compound	case	method	remark	highest energy on the proposed pathway, relative to the vapour-phase reactant [eV]
dissociation of adsorbed AlBr₃ into adsorbed AlBr₂ and Br on Mo(321)	-	RPBE//rev-vdW-DF2	no saddle, as the path falls straight to the products; a reactant or product has no intact minimum; further bonds break past the saddle	-2.24
reaction AlH2(Me-amd)* → AlH(Me-amd)* + H* on Rh(111)	Me-amd: N,N'-dimethylacetamidinate	RPBE//rev-vdW-DF2	the path may not begin at the reactant's pose; no saddle was found on the path	-2.62
dissociation of adsorbed SiH₃CH₃ into adsorbed SiH₂CH₃ and H on Ru(0001)	-	rev-vdW-DF2	this method missed its lab check; it probably has a faster way to split; no saddle was found on the path; a reactant or product has no intact minimum	-2.40